{"formula": "SrMnSO2", "sg": "P4/mmm", "xc": "PET-OMat-S (machine-learned potential)", "volume [Å³/atom]": 15.5}